DFT results

Formula; Symmetry; Functional; net magnetic moment μ [Bohr magnetons per atom]
FeNiSn4; P4/mcc; r²SCAN; 0.4
SrTi2F11; P-1, no. 2; r²SCAN; 0.0
V12PtGe3; Pmmm, no. 47; r²SCAN; 0.0
MnIn(BF4)F2; C2, no. 5; r2SCAN+U; 0.6
RhPd4; R-3m, no. 166; r²SCAN; 0.6
Sc2Co5InSi2; P4/mbm, no. 127; r²SCAN; 0.0
V2O2(OH)3; Cm, no. 8; r2SCAN+U+rVV10; 0.0
Cs2TlGdF6; Fm-3m, no. 225; r²SCAN; 0.7
Cr2CoNi3; P2/c, no. 13; r²SCAN; 0.0
rhombohedral LaCrO3; -; r2SCAN+U; 0.0
Tl2Ba2PbCu2O8; I4/mmm, no. 139; r²SCAN; 0.0
BaIr2Zn; R3m, no. 160; r²SCAN; 0.2
ordered Fe3Ge0.5Si0.5; P4/mmm, no. 123; r²SCAN; 1.8
Y3FePt12; P4/mmm; r²SCAN; 0.0
Gd2PuO6; Immm, no. 71; r²SCAN; 1.8
Na3Ce2ThSe6; C2/m, no. 12; r2SCAN+rVV10; 0.0
Np2Co2In; P4/mbm, no. 127; r²SCAN; 1.2
Eu2NiO4; I4/mmm, no. 139; r2SCAN+U; 1.6
Rb2AgCl3F; Immm; r2SCAN+rVV10; 0.0
CaY3; R-3m; r²SCAN; 0.0
CuCd2(AsO4)2; P-1, no. 2; r2SCAN+U; 0.0
EuBi2O4Cl; P4/mmm, no. 123; r²SCAN; 0.0
EuPt2Si2; I4/mmm, no. 139; r²SCAN; 0.0
VNi4Pt4; P1, no. 1; r²SCAN; 0.3